[r2SCAN+rVV10] RuAl/HfO2/RuAl capacitor (polar Pca2_1 (001) film, (110) electrodes, short-circuited), 8 cation planes thick, CsCl-type RuAl strained to fit the film, abrupt single-domain model, polarization counted from cubic fluorite, polarized from bottom to top, with one O moved from the film's outermost layer into the electrode at the bottom interface, one per 79 Å², neutral cell, planes counted from the interface that the polarization points away from (remark: not checked against measurements): layer-averaged cation Bader charge (cation layer 7) = 2.65 e, layer-averaged cation Bader charge (cation layer 8) = 2.34 e